Calculated properties

r2SCAN molecular dynamics predicts that the recoil ejection of HfBr from the surface of monoclinic HfO$_2$ ($\bar{1}$11) slab, initially bare and then modified by exchanging O for 2 Br (0.8 per nm²) (kick along the outward normal to the group HfBr as a whole with ligands that it shared with its neighbours, which has 6 Hf-O and 1 Br-Hf bonds to the surface and whose Hf lies 2.67 Å below the highest atom, 1.31 nm² cell at 0 K, one trajectory after a recoil of 20.61 eV, the departing fragment being the kicked atoms with any ligands that hung on them, less any that have broken away) has a restoring (binding) force on the ejecting fragment at 14.54 fs of 6.14 eV/Å, a restoring (binding) force on the ejecting fragment at 29.54 fs of 5.76 eV/Å, a restoring (binding) force on the ejecting fragment at 43.29 fs of 5.00 eV/Å, a restoring (binding) force on the ejecting fragment at 60.76 fs of 3.39 eV/Å, a restoring (binding) force on the ejecting fragment at 78.48 fs of 2.81 eV/Å and a restoring (binding) force on the ejecting fragment at 99.48 fs of 2.30 eV/Å. r2SCAN molecular dynamics gives the recoil ejection of Zr from the surface of fluorinated (001) surface of monoclinic ZrO$_2$ with 7.5 bridging F per nm² (kick along the outward normal to the Zr atom, which has 4 Zr-O and 2 Zr-F bonds to the surface and lies 1.14 Å below the highest atom, 1.07 nm² cell at 0 K, one trajectory after a recoil of 13.94 eV, the departing fragment being the kicked atoms with any ligands that hung on them, less any that have broken away) a restoring (binding) force on the ejecting fragment at 141.26 fs of 2.88 eV/Å, a restoring (binding) force on the ejecting fragment at 186.18 fs of 2.36 eV/Å and a restoring (binding) force on the ejecting fragment at 235.54 fs of -0.44 eV/Å. r2SCAN molecular dynamics predicts that the recoil ejection of Si from the surface of rearranged form of amorphous Si3N4 with NH2 and NH, then modified (added HF: 3.4 per nm²) (kick along the outward normal to the Si atom and not to its ligands, which has 3 Si-N and 1 Si-F bonds to the surface or its ligands and lies 2.02 Å below the highest atom, 1.16 nm² cell at 0 K, one trajectory after a recoil of 19.0 eV, the departing fragment being the kicked atoms with any ligands that hung on them, less any that have broken away) (remark: a learned potential made the glass) has a restoring (binding) force on the ejecting fragment at 11.15 fs of 4.58 eV/Å, a restoring (binding) force on the ejecting fragment at 23.89 fs of 1.99 eV/Å, a restoring (binding) force on the ejecting fragment at 38 fs of 1.95 eV/Å, a restoring (binding) force on the ejecting fragment at 54.08 fs of 1.34 eV/Å, a restoring (binding) force on the ejecting fragment at 72.73 fs of 0.60 eV/Å and a restoring (binding) force on the ejecting fragment at 91.89 fs of 0.70 eV/Å. r2SCAN molecular dynamics gives the recoil ejection of AlF from the surface of α-Al$_2$O$_3$(0001), initially bare, with O replaced by 2 F at 5.1 per nm² (kick along the outward normal to the group AlF as a whole, which has 2 Al-O and 2 Al-F bonds to the surface and whose Al lies 1.15 Å below the highest atom, 1.37 nm² cell at 0 K, one trajectory after a recoil of 7.644 eV, the departing fragment being the kicked atoms with any ligands that hung on them, less any that have broken away) (remark: may be off, as the trajectory didn't conserve energy well) a restoring (binding) force on the ejecting fragment at 9.29 fs of 4.49 eV/Å, a restoring (binding) force on the ejecting fragment at 21.17 fs of 4.68 eV/Å, a restoring (binding) force on the ejecting fragment at 35.74 fs of 3.85 eV/Å, a restoring (binding) force on the ejecting fragment at 63.8 fs of 0.34 eV/Å, a restoring (binding) force on the ejecting fragment at 102.75 fs of -1.55 eV/Å and a restoring (binding) force on the ejecting fragment at 141.75 fs of 1.06 eV/Å. r2SCAN molecular dynamics gives the recoil ejection of ZnF from the surface of wurtzite ZnO (10$\bar{1}$0) slab, initially bare and then modified by exchanging O for 2 F (6.0 per nm²) (kick along the outward normal to the group ZnF as a whole with ligands that it shared with its neighbours, which has 1 Zn-O, 2 Zn-F and 1 F-Zn bonds to the surface and whose Zn lies 0.75 Å below the highest atom, 1.34 nm² cell at 0 K, one trajectory after a recoil of 12.09 eV, the departing fragment being the kicked atoms with any ligands that hung on them, less any that have broken away) (remark: may be off, as the trajectory didn't conserve energy well) a restoring (binding) force on the ejecting fragment at 95.9 fs of 0.09 eV/Å, a restoring (binding) force on the ejecting fragment at 121.77 fs of 1.82 eV/Å and a restoring (binding) force on the ejecting fragment at 156.18 fs of -0.57 eV/Å. r2SCAN molecular dynamics predicts that the recoil ejection of Ge from the surface of O/Ge(100) at a coverage of 0.8 nm⁻² (substrate initially bare with p(2×2) buckled dimers) (kick along the outward normal to the Ge atom, which has 2 Ge-Ge and 1 Ge-O bonds to the surface and lies 0.07 Å below the highest atom, 1.28 nm² cell at 0 K, one trajectory after a recoil of 6.258 eV, the departing fragment being the kicked atoms with any ligands that hung on them, less any that have broken away) has a restoring (binding) force on the ejecting fragment at 163.88 fs of -4.32 eV/Å and a restoring (binding) force on the ejecting fragment at 208.88 fs of 0.86 eV/Å.